Simulation summary

Crystal	Symmetry	System	Method	Remark	Result
hydroxylated monoclinic HfO2(-111), with 2.3 terminal OH and 2.3 bridging OH per nm²	-	surface O atom (bonded to 2 Hf, and to Ti of the adsorbate; 0.6 Å below the adsorbate-free surface's top heavy atom) beside intact adsorbed TiCl4, coverage 0.76 per nm²	HSE06 ΔSCF on r2SCAN+rVV10 geometries	its lab check passed, but had no case like this; a bond of the surface opens	core-level O 1s binding energy (from the vacuum level of the adsorbate-free surface, calibrated to one measured line) 536.11 eV; core-level O 1s binding-energy shift (relative to the substrate's own line) 0.92 eV
Ir2Al9	P2_1/c	structure optimized with r2SCAN, axes chosen so that c > b > a	HSE06	-	mean Fermi velocity 6.44 ×10⁵ m/s